Simulation summary

At the PBEsol level, a (11-20)-oriented surface of Hf2CN (R-3m, no. 166) (film 4.8 angstroms in thickness) shows an electron work function of 3.58 eV.
At the PBE level, a neutral As-site vacancy in Ga2NAs (P3m1, no. 156) (calculated in a cell of 36 atoms) shows a mean radial shift ⟨Δr⟩ of the defect's first neighbours (negative if inward) of -0.389 Å and a maximum host-atom displacement of 0.441 Å.
According to PBEsol, a neutral Hf vacancy in a sheet of HfZrSe4 (24-atom cell) has an electron work function of 5.82 eV.
According to HSE06@PBE, a nanosheet of 2H-SnS2 (P-3m1, no. 164) (3 monolayers) has a calculated direct band gap of 2.524 eV. Experimentally, bulk SnS2 (CdI2 type (C6), P-3m1) has a smallest direct gap of 2.88 eV (direct transition, optical absorption).
According to PET-MAD-S 1.6 (machine-learned potential), Hf6CN5 (C2/m, no. 12) has a formation enthalpy of -1.81 eV per atom.
At the PBE level, Sr2TiRuO6 (P4/mmm, no. 123) shows a density of states N(E) averaged over approximately EF ± 0.4 eV of 0.347 states/eV per atom.
According to r²SCAN, Na4IrO4 (I4/m) has a calculated E_gap of 0.37 eV.
According to HSE06@PBE, neutral Cd on the Te site in Mg2Cd2Se3Te (Pmm2, no. 25) (calculated in a cell of 32 atoms) has a calculated largest gap near EF of 1.348 eV and a calculated HOMO-LUMO energy gap ΔEHL of 1.348 eV.
At the PBEsol level, a (0 1 0)-oriented surface of B2NAs (C2/m, no. 12) (film 5.3 angstroms in thickness) shows an ionization energy of 5.21 eV.
At the PBEsol level, a (0 1 0)-oriented surface of LiAgTa2Te6 (C2/m, no. 12) (film 7.3 angstroms in thickness) shows a surface energy per unit area of 0.66 J/m^2.
At the r²SCAN level, Ge substituting for Si (10-fold site) in Ti3NiSi4 (Pm) (25% Ge) shows a density of states N(E) averaged over approximately EF ± 0.4 eV of 0.480 states/eV per atom.
At the r²SCAN level, a neutral Se-site vacancy (site 4 of 6) in PbSnSe2 (P1, no. 1) (24 atoms per supercell, pure elements as reference) (remark: doubtful: it includes the strain energy of another functional's geometry) shows a formation enthalpy of 2.26 eV.